Within r²SCAN, LaNi₃Pd₂ intermetallic (P6/mmm) is found to have a density of states at the Fermi energy of 0.71 per eV per atom.
PdAg intermetallic (I4₁/amd) was studied in r²SCAN, where its density of states at the Fermi energy equals 0.27 per eV per atom.
MnIr6Al5 (Cmmm) was studied in r²SCAN, where its density of states at the Fermi energy equals 0.14 per eV per atom.
Within r²SCAN, Y7Hf (Fm-3m) is found to have a density of states at the Fermi energy of 1.22 per eV per atom.
Zr₄NiPt intermetallic (I422) was studied in r²SCAN, where its density of states at the Fermi energy equals 1.01 per eV per atom.
Y₁₀OsAl₃ intermetallic (P6₃/mmc) was studied in r²SCAN, where its density of states at the Fermi energy equals 0.76 per eV per atom.
Within r²SCAN, Ba₄Pd₃Ge (barium palladium germanide) (Pmm2) is found to have a density of states at the Fermi energy of 0.52 per eV per atom.
Within r²SCAN, Ba2DyReO6 (Fm-3m) is found to have a density of states at the Fermi energy of 0.41 per eV per atom.
Within r²SCAN, BaYAu2 (P4/mmm) is found to have a density of states at the Fermi energy of 0.86 per eV per atom.
Within r²SCAN, VCrFeSi (vanadium chromium iron silicide) (F4̄3m) is found to have a density of states at the Fermi energy of 0.51 per eV per atom.
Within r²SCAN, TiPt₆Zn intermetallic (P4/mmm) is found to have a density of states at the Fermi energy of 0.66 per eV per atom.
Within r²SCAN, ZrFeP (zirconium iron phosphide) (P6̄2m) is found to have a density of states at the Fermi energy of 0.33 per eV per atom.